According to rev-vdW-DF2//r2SCAN+rVV10, the etch step (*Ge)2(*SiH)GeH + Cl2(g) → (*Ge)2GeHCl + *SiHCl (Cl2 breaking the Ge-Si dimer bond) on Si0.5Ge0.5(100)-(2×1), with one H on each dimer atom (1.22 nm² cell) (remark: not checked against measurements; one random arrangement of the alloy) has an E_ads of the reactant prior to reaction (more negative = stronger binding) of -0.26 eV and a reaction energy with the separated reactants as the zero of energy of -3.03 eV.
According to RPBE//r2SCAN+rVV10, the reaction O-H* + SiMe3(OMe) → O-SiMe2(OMe)* + CH4 (first ligand exchange) on amorphous SiO₂ with an areal OH density of 4.1 groups/nm² (1.45 nm² supercell) (remark: not checked against measurements; one patch of a glass that a learned potential made; the reference surface relaxed to a lower form) has an adsorption energy before reaction, E(adsorbed) − E(separated) of 0.14 eV, a ΔE_rxn from the separated reactants to the separated products of -1.19 eV, a reaction energy for the lowest-energy site found, between separated reactants and separated products of -1.39 eV, a product-complex energy relative to the separated reactants (products adsorbed, not yet desorbed) of -0.97 eV and a product desorption energy of -0.22 eV.